harmonic transition-state theory on rev-vdW-DF2 gives the reaction CHCHCHCHCHCHO* + O* → CHCHCCHCHCHO* + OH* on the Rh(100) surface (remark: this method missed its lab check on barriers) a log10 of the forward rate constant in s⁻¹ (200 °C, per site at unit coverages) of -2.4, a log10 of the forward rate constant in s⁻¹ (300 °C, per site at unit coverages) of 0.3, a log10 of the forward rate constant in s⁻¹ (400 °C, per site at unit coverages) of 2.2 and a log10 of the backward rate constant in s⁻¹ (300 °C, per site at unit coverages) of -1.5.
harmonic transition-state theory on optB88-vdW//rev-vdW-DF2 predicts that the reaction Ir(MeCp)(chd)* + H* → Ir(chd)* + MeCpH* on Ir(211) (MeCpH: 1-methylcyclopentadiene, chd: 1,3-cyclohexadiene) (remark: the same calculation in rev-vdW-DF2 missed its lab check on barriers; an adsorbate's ring lies on the surface, and has nearly left its metal; the saddle is only one stage's, and another may be higher; DFT didn't follow the whole path) has a log10 of the forward rate constant in s⁻¹ (200 °C, per site at unit coverages) of -11.4, a log10 of the forward rate constant in s⁻¹ (300 °C, per site at unit coverages) of -7.2 and a log10 of the forward rate constant in s⁻¹ (400 °C, per site at unit coverages) of -4.3.
harmonic transition-state theory on RPBE//rev-vdW-DF2 predicts that CH3OH* → CH2OH* + H* on Ru(0001) already carrying 5.9 × 10¹⁴ C2H5/cm² (1.02 nm² cell) (remark: the barrier may be too high, as the path starts above the reactants' lowest state; the reactant is unbound in this method, so this means little) has a log10 of the forward rate constant in s⁻¹ (200 °C) of -4.5, a log10 of the forward rate constant in s⁻¹ (300 °C) of -1.7 and a log10 of the forward rate constant in s⁻¹ (400 °C) of 0.3.
harmonic transition-state theory on RPBE//rev-vdW-DF2 gives the reaction Mo(CH2CHCH2)Cp(CO)2* → Mo(CH2CHCH2)(CO)2* + (Cp)* on Mo(321) precovered with 10.8 H per nm² (1.67 nm² cell) (remark: an adsorbate's ring lies on the surface, and has nearly left its metal; the barrier may be too high, as the path starts above the reactants' lowest state; may be too fast, as any rise to the separated fragments isn't counted; the reactant is unbound in this method, so this means little) a log10 of the forward rate constant in s⁻¹ (200 °C) of 10.1, a log10 of the forward rate constant in s⁻¹ (300 °C) of 10.8 and a log10 of the forward rate constant in s⁻¹ (400 °C) of 11.2.